| Compound | Symmetry | Functional | DOS near E$_{F}$ (about ±0.2 eV) [states/eV per atom] |
|---|---|---|---|
| Cu-Rh-Al compound Cu$_{2}$RhAl$_{3}$ | P4/mmm | r²SCAN+rVV10 | 0.330 |